Computed values

Task: estimate the isotropic Eliashberg theory in r2SCAN result for Ru2 Ta1 Ti1 (space group Fm-3m).
Answer: isotropic Eliashberg Tc (r2SCAN) 6.7 K

Q: What does isotropic Eliashberg theory in r2SCAN give for Ba2 O4 Ta1 (space group I4/mmm)?
A: The isotropic Eliashberg Tc (r2SCAN) is 0.2 K.

Task: estimate the isotropic Eliashberg theory in r2SCAN result for Si2 Tc2 Th1 (space group I4/mmm).
Answer: isotropic Eliashberg Tc (r2SCAN) 4.7 K

Q: What does isotropic Eliashberg theory in r2SCAN give for Co1 Er1 In5 (space group P4/mmm)?
A: The isotropic Eliashberg Tc (r2SCAN) is 0.0 K.

Q: What does isotropic Eliashberg theory in r2SCAN give for TiTa2C3 (space group P-3m1)?
A: The isotropic Eliashberg Tc (r2SCAN) is 6.3 K.

Task: estimate the isotropic Eliashberg theory in r2SCAN result for N4 Sc1 Ti3 (space group R-3m).
Answer: isotropic Eliashberg Tc (r2SCAN) 6.0 K

Task: estimate the isotropic Eliashberg theory in r2SCAN result for N1 Ti2 Zn1 (space group Cmcm).
Answer: isotropic Eliashberg Tc (r2SCAN) 0.9 K

Q: What does isotropic Eliashberg theory in r2SCAN give for Ti2TaSn (space group Cmcm)?
A: The isotropic Eliashberg Tc (r2SCAN) is 1.2 K.